Simulation summary

Compound  Symmetry  System  Theory  Result
TlHgInBrCl<sub>5</sub>  P1  -  SevenNet-l3i5 (machine-learned potential)  transverse elastic wave velocity in the polycrystal 1.018 km/s; θ<sub>D</sub> from the mean sound velocity 105.5 K
intermetallic Mg<sub>4</sub>Pd<sub>5</sub>Au (110)  P4/mmm  4.5 Å thick  HSE03  calculated E<sub>g</sub> 0.00 eV
Sc4GaC2Sb  P-6m2  (11-20) surface, 8.3 Å film  PBEsol  density of states N(E) averaged over approximately E<sub>F</sub> ± 0.2 eV 0.395 states/eV per atom
intermetallic Mn<sub>2</sub>Fe<sub>2</sub>Pd<sub>3</sub>Ni  F222  -  PBEsol  theoretical density 9.476 g/cm3; average nearest-neighbor distance 2.600 angstrom; average distance d<sub>avg</sub> from Mn to the 12 nearest atoms 2.650 angstrom; average distance d<sub>avg</sub> from Fe to the 12 nearest atoms 2.651 angstrom
silver zinc fluoride (Ag<sub>2</sub>ZnF<sub>5</sub>)  Cmcm  (001) slab, 5.3 Å thick  HISS  electron work function 7.63 eV
strontium ruthenium phosphide (SrRuP)  P4/nmm  (100) slab, 10.0 Å thick  MS1  density of states N(E) averaged over approximately E<sub>F</sub> ± 0.2 eV 0.701 states/eV per atom
Al<sub>5</sub>Sb<sub>3</sub>Te<sub>3</sub>  Pm  point defect P<sub>Te</sub> (2-fold site), sublattice concentration 1/9  PBEsol  substitutional energy 1.26 eV
magnesium palladium telluride (MgPd<sub>5</sub>Te)  P4/mmm  -  HSE06  density of states N(E) averaged over approximately E<sub>F</sub> ± 0.4 eV 0.222 states/eV per atom
MgTi2Pt2  P4/mbm  (100) surface, 7.5 Å film  r²SCAN+SOC  density of states N(E) averaged over approximately E<sub>F</sub> ± 0.2 eV 1.000 states/eV per atom
Nb14WPt  Cmmm  neutral C interstitial, 32-atom cell, from the pure elements  PET-OMAD-S (machine-learned potential)  formation energy E<sub>f</sub> -0.41 eV
Si<sub>3</sub>CGe<sub>2</sub>  C222<sub>1</sub>  point defect V<sub>Ge</sub><sup>0</sup> (site 2 of 2), relative to the pure elements, supercell of 24 atoms  r2SCAN  formation energy E<sub>f</sub> 2.41 eV
La<sub>2</sub>Ir<sub>4</sub>AsP<sub>3</sub>  P-4m2  point defect Ga<sub>As</sub>, sublattice concentration 1/4  MS0  density of states N(E) averaged over approximately E<sub>F</sub> ± 0.4 eV 0.480 states/eV per atom
intermetallic MoRu<sub>4</sub>Co (11-20)  P-6m2  6.7 Å thick  HSE06  calculated E<sub>g</sub> 0.00 eV
vanadium tin selenide (V<sub>2</sub>Sn<sub>3</sub>Se<sub>10</sub>)  C2/m  2D sheet, 1-layer  rVV10  density of states N(E) averaged over approximately E<sub>F</sub> ± 0.2 eV 0.410 states/eV per atom; spin polarisation near the Fermi level 59.99 %; max. atomic spin moment m<sub>s</sub> 0.908 μB
intermetallic HfNb<sub>2</sub>Sn (100)  P2<sub>1</sub>/m  12.7 Å thick  SOGGA  calculated E<sub>g</sub> 0.00 eV
Cd<sub>6</sub>S<sub>5</sub>O  R3  -  PBEsol  mixing enthalpy with respect to P63mc CdO and P63mc CdS 23.12 meV atom⁻¹
TiNbCo6  Fm-3m  -  LDA  density of states N(E) averaged over approximately E<sub>F</sub> ± 0.4 eV 1.321 states/eV per atom
wolframite-type gallium niobate (010)  -  11.1 Å thick  HISS+SOC  EA 4.04 eV
ruthenium monoboride (RuB)  Immm  (010) slab, 12.3 Å thick  r²SCAN+SOC  electron work function 5.50 eV
Mg<sub>2</sub>CdHgSeTe<sub>3</sub>  Pm  -  HSE06  calculated E<sub>g</sub> 1.77 eV
tantalum tungsten molybdenum nitride (Ta<sub>2</sub>WMoN<sub>4</sub>)  P3m1  point defect V<sub>Ta</sub><sup>0</sup> (site 2 of 2), 32-site supercell  GAM  density of states N(E) averaged over approximately E<sub>F</sub> ± 0.4 eV 0.236 states/eV per atom
MoRh3Zn2  P4/mmm  (110) surface, 6.0 Å film  PET-OMAD-S (machine-learned potential)  specific surface energy 2.20 J/m²
WMoGeSi<sub>3</sub>  P4/mmm  point defect Ge<sub>Mo</sub><sup>0</sup>, 48-site supercell  r²SCAN+D3(BJ)  density of states N(E) averaged over approximately E<sub>F</sub> ± 0.4 eV 0.185 states/eV per atom
intermetallic CuAl<sub>5</sub> (101)  P4/mmm  13.6 Å thick  HISS  calculated E<sub>g</sub> 0.00 eV